* low-density amorphous structure of InGaZnO₄ at 4.75 grams per cubic centimetre, O atom (bonded to 1 In and 2 Ga at 1.84 to 2.24 Å), quenched, defect-free, sample ID 3: r2SCAN meta-GGA (remark: such values missed their lab check; a learned potential made the glass) ¹⁷O C_Q 5.38 MHz, EFG asymmetry parameter η 0.46